Calculated properties

| crystal | space group | system | method | result |
|---|---|---|---|---|
| Ca2TiSiO6 | Fm-3m | Ti 2p core level, reference: titanium, in space group 194 | r2SCAN | core-level binding energy referenced to the VBM 455.96 eV; XPS chemical shift 2.16 eV; initial-state core-level shift 0.23 eV; final-state contribution to the core-level shift 1.93 eV |
| La3NbO7 | Cmcm | Nb 3d5/2 core level | HSE06 | core-level binding energy referenced to the VBM 203.21 eV |
| cubic boron nitride | - | nitrogen 1s core state, reference: TiN, in space group 225 | r2SCAN | core-level binding energy referenced to the VBM 396.95 eV; XPS chemical shift -0.22 eV; initial-state core-level shift -2.31 eV; final-state contribution to the core-level shift 2.09 eV |
| ZrS₂I₂ | C2/m, no. 12 | sulfur 2p3/2 core state | HSE06 | core-level binding energy referenced to the VBM 161.27 eV |
| scheelite-type CaMoO4 | I41/a | Mo 3d5/2 core level | HSE06 | core-level binding energy referenced to the VBM 228.45 eV |
| Pb₂ZrTiO₆ (PZT 50/50) | R3m, no. 160 | lead 4f core state, reference: lead, in space group 225 | r2SCAN | core-level binding energy referenced to the VBM 136.53 eV; XPS chemical shift -0.37 eV; initial-state core-level shift -1.88 eV; final-state contribution to the core-level shift 1.51 eV |
| AgMg₂AlSe₄ | I-42m, no. 121 | magnesium 2p core state, reference: magnesium, in space group 194 | r2SCAN | core-level binding energy referenced to the VBM 49.70 eV; XPS chemical shift 0.20 eV; initial-state core-level shift -1.10 eV; final-state contribution to the core-level shift 1.30 eV |
| Li₈N₂Se | I4₁md, no. 109 | selenium 3d core state, reference: 2H-NbSe2, in space group 194 | r2SCAN | core-level binding energy referenced to the VBM 53.85 eV; XPS chemical shift 0.75 eV; initial-state core-level shift -0.23 eV; final-state contribution to the core-level shift 0.98 eV |
| diamond (carbon) | - | carbon 1s core state, reference: graphite, in space group 194 | r2SCAN | core-level binding energy referenced to the VBM 284.62 eV; XPS chemical shift 0.22 eV; initial-state core-level shift -0.20 eV; final-state contribution to the core-level shift 0.42 eV |
| BaAl2O4 | P6322 | O 1s core level | HSE06 | core-level binding energy referenced to the VBM 526.79 eV |
| AgCu₂PS₄ | Pmn2₁, no. 31 | silver 3d5/2 core state | HSE06 | core-level binding energy referenced to the VBM 365.39 eV |
| stannite-type Cu₂ZnSiTe₄ | - | copper 2p3/2 core state | HSE06 | core-level binding energy referenced to the VBM 930.24 eV |
| Zn₄InGaO₇ | P6₃/mmc, no. 194 | oxygen 1s core state, reference: IrO2, in space group 136 | r2SCAN | core-level binding energy referenced to the VBM 528.85 eV; XPS chemical shift -1.15 eV; initial-state core-level shift -2.66 eV; final-state contribution to the core-level shift 1.51 eV |
| Sb₂AsS₂ | C2/m, no. 12 | sulfur 2p core state, reference: 2H-TaS2, in space group 194 | r2SCAN | core-level binding energy referenced to the VBM 161.40 eV; XPS chemical shift 0.59 eV; initial-state core-level shift 0.63 eV; final-state contribution to the core-level shift -0.04 eV |
| C4H6F4Li2N2O11S4 | P-1 | S 2p core level, reference: 2H-TaS2, in space group 194 | r2SCAN | core-level binding energy referenced to the VBM 167.91 eV; XPS chemical shift 7.10 eV; initial-state core-level shift 4.36 eV; final-state contribution to the core-level shift 2.74 eV |
| O1-NiO2 | P-3m1 | O 1s core level | r2SCAN+U | core-level binding energy referenced to the VBM 528.07 eV |
| KMoO₃(IO₃) | P2₁/c, no. 14 | molybdenum 3d core state, reference: molybdenum, in space group 229 | r2SCAN | core-level binding energy referenced to the VBM 229.92 eV; XPS chemical shift 2.02 eV; initial-state core-level shift 0.22 eV; final-state contribution to the core-level shift 1.80 eV |
| perovskite bismuth indate | Pna2₁, no. 33 | oxygen 1s core state, reference: IrO2, in space group 136 | r2SCAN | core-level binding energy referenced to the VBM 528.06 eV; XPS chemical shift -1.94 eV; initial-state core-level shift -2.84 eV; final-state contribution to the core-level shift 0.90 eV |
| Cu2CdSiSe2S2 | C2 | Cd 3d5/2 core level | HSE06 | core-level binding energy referenced to the VBM 402.46 eV |
| dehydroxylated pyrophyllite (Al₂Si₄O₁₁) | P-1, no. 2 | aluminum 2p core state, reference: aluminium, in space group 225 | r2SCAN | core-level binding energy referenced to the VBM 72.70 eV; XPS chemical shift 0.00 eV; initial-state core-level shift -2.93 eV; final-state contribution to the core-level shift 2.93 eV |
| In₂TeS₂ | I4₁md, no. 109 | tellurium 3d core state, reference: NiTe2, in space group 164 | r2SCAN | core-level binding energy referenced to the VBM 571.83 eV; XPS chemical shift -0.79 eV; initial-state core-level shift -1.92 eV; final-state contribution to the core-level shift 1.13 eV |
| orthorhombic perovskite scandium chromite | - | chromium 2p3/2 core state | HSE06 | core-level binding energy referenced to the VBM 573.32 eV |
| fersmite (calcium metaniobate) | - | niobium 3d5/2 core state | HSE06 | core-level binding energy referenced to the VBM 202.67 eV |
| Sr₆GaN₅ | P6₃/mcm, no. 193 | nitrogen 1s core state | HSE06 | core-level binding energy referenced to the VBM 393.65 eV |